Calculated properties

[rVV10] HfZrS3Te (Cm, no. 8): density of states within about 0.2 eV of the Fermi level = 0.108 states/eV per atom
[GGA-PBEsol] beta-CoAl(110) slab, d_slab = 6.0 Å: mean distance to the nearest neighbour = 2.415 Å, distance between the film's outermost nuclei = 4.147 Å, shortest distance between two atoms = 2.382 Å
[PET-MAD-S 1.6 (machine-learned potential)] TaRu2Al (P4/mmm, no. 123): elastic constant C44 = 98.05 GPa, Poisson's ratio (Hill average) = 0.255, longitudinal speed of sound in a polycrystal = 5.594 km/s, transverse speed of sound in a polycrystal = 3.207 km/s, elastic Debye temperature = 433.5 K
[GGA-PBEsol] TiIn (P4/mmm, no. 123): volume = 18.4 Å³/atom
[MACE-MPA-0 (machine-learned potential)] Ba3Zr2SnO9 (P-3m1): volume = 15.1 Å³/atom
[GGA-PBEsol] LaAu (Cmcm, no. 63): energy of formation = -0.79 eV/atom
[r²SCAN] NiFe(100) slab (C2/m, no. 12), d_slab = 16.2 Å (remark: doubtful: it includes the strain energy of another functional's geometry): surface energy = 2.08 J/m2
[GLLB-SC] wurtzite CuI (P6_3mc, no. 186): calculated smallest direct gap = 2.736 eV; vs experiment: CuI (F-43m): band gap 2.95 eV (298 K)
[PBE+D3(BJ)] InGaSbAs (R3m), (11-20) surface, 6.5 Å film (remark: doubtful: it includes the strain energy of another functional's geometry): surface energy = 0.68 J/m2
[LDA] alpha-cristobalite SiO2(001) slab (P4_32_12, no. 96), d_slab = 5.2 Å: surface energy = 2.29 J/m2; vs experiment: SiO2 (phase not stated): mean surface energy 0.307 J/m² (silica)
[optB88-vdW] NbW2S4Se2 (Cm, no. 8): density of states within about 0.4 eV of the Fermi level = 0.319 states/eV per atom
[GGA-PBEsol] KLiTa2O6 (R3), Sr substituting for K, 1 in 4 (remark: doubtful): substitution energy = -1.92 eV
[GFN1-xTB (tight binding)] zinc-blende AlP (F-43m, no. 216): bulk modulus = 62 GPa; vs experiment: bulk modulus 95 GPa
[vdW-DF2] Cu2O(111) slab (Pn-3m, no. 224), d_slab = 9.8 Å: electron affinity = 4.79 eV; vs experiment: Cu2O (Pn-3m): electron affinity 3.1 eV (approximate value)
[LDA] Sr2HfZrS2O4 (I4/m, no. 87): volume = 16.3 Å³/atom
[GGA-PBEsol] MoGaAs (Fmm2, no. 42), Sb-on-As substitution, 20% Sb doping, +0.8% biaxial strain in the (110) plane: lattice constant a = 4.690 Å, lattice constant b = 4.675 Å, lattice constant c = 8.398 Å, mean distance from the doped site to its 14 nearest neighbours = 2.932 Å, change in volume per atom = 1.350 %